Crystal	System	Functional	Remark	Result
InGaZnO4 quenched into the amorphous state at 270 K ps⁻¹	O atom (neighbours Ga at 1.80 Å (which has 4 O), In at 2.05 Å (5 O), In at 2.21 Å (5 O); 3.08 Å from the defect) at interstitial H (charge -1; as H on metal; nearest metals In at 1.8 Å, In at 2.8 Å, Zn at 3.1 Å, Ga at 3.1 Å and Zn at 3.3 Å)	r²SCAN ΔSCF	not checked against measurements; a learned potential made the glass; usually not the lowest form at this charge; without the cell's charged background, about 0.2 eV higher per unit of positive charge	core-level O 1s binding-energy shift (relative to its element's mean in the defect-free film) -0.30 eV
α-cristobalite SiO2(101) surface with 4.9 single silanol groups per nm²	F atom (bonded to Al; accepting an H bond from O; one of 2 alike) of intact adsorbed AlF3, coverage 0.61 per nm²	PBEsol ΔSCF on r²SCAN+rVV10 geometries	not checked against measurements	core-level F 1s binding-energy shift (relative to F bonded to Al in gaseous AlF3) -1.65 eV
bare Ru(0001)	surface Ru atom (bonded to 9 Ru, and to O of the adsorbate; 0.1 Å above the adsorbate-free surface's top heavy atom) beside intact adsorbed SiMe3(OMe), coverage 0.99 per nm²	RPBE ΔSCF on r²SCAN+rVV10 geometries	its lab check passed, but had no case like this	core-level Ru 3d5/2 binding energy (from the Fermi level, calibrated to one measured line) 279.76 eV; core-level Ru 3d5/2 binding-energy shift (relative to the substrate's own line) -0.24 eV
monoclinic HfO2	Si_{Hf}–Mg_{Hf}, charge -2, atom: Mg with 6 O at 1.98 to 2.19 Å, part of the defect	HSE06 ΔSCF on r²SCAN geometries	such values missed their lab check, which had only other elements; the frozen core may make Mg's shifts 10 to 20% too large	core-level Mg 2p binding-energy shift (relative to Mg on Hf's site at charge -2) -0.17 eV